Calculated properties

Task: estimate the WC result for AgIn3 (P4/mmm) (remark: doubtful).
Answer: DOS near EF (about ±0.2 eV) 0.351 states/eV per atom

Task: estimate the hybrid DFT (HSE06) result for B20 RhGe (remark: doubtful: the average over energy may be far from the value at the Fermi level itself, and can even change the other way).
Answer: DOS near EF (about ±0.2 eV) 0.151 states/eV per atom

Q: What does DFT (PBEsol) give for Au8 Cr1 (I4/mmm)?
A: The DOS near EF (about ±0.2 eV) is 0.367 states/eV per atom, the spin polarization ratio near the Fermi energy is -3.57 %, the modulus of rigidity (Hill average) is 26.45 GPa, the E_VRH is 75.38 GPa, the C11 is 207.2 GPa and the C12 is 139.4 GPa.

Task: estimate the HSE03 result for Cd1 Pt1 Rh2 (Cmmm) (on the lattice of PtRh2Zn).
Answer: DOS near EF (about ±0.2 eV) 0.613 states/eV per atom and mean Fermi speed 5.864 10⁵ m/s